Calculated properties

DFT-LDA gives magnesium-doped HfO2 in the polar Pca2_1 phase, Mg on 3.12% of cation sites with compensating V_O on 1.56% of O sites (epitaxially strained to the (001) plane of the polar phase at 0% biaxial strain, in its own lowest-energy orientation, single Hf31MgO63 SQS) (remark: not checked against measurements) a theoretical band gap (counting any defect levels) of 3.73 eV.
LAK on r²SCAN geometries predicts that a Zn atom (bonded to 5 O; 3.16 Å from the defect) at an O vacancy (charge +2; the missing O was bonded to 2 In, 1 Ga and 1 Zn; nearest metals Ga at 2.0 Å, In at 2.1 Å, In at 2.5 Å, Zn at 2.6 Å and Zn at 3.2 Å) in amorphous In-Ga-Zn oxide (In:Ga:Zn = 4:2:3) (remark: such values missed their lab check; a learned potential made the glass) has a quadrupole coupling C_Q of ⁶⁷Zn of -14.6 MHz.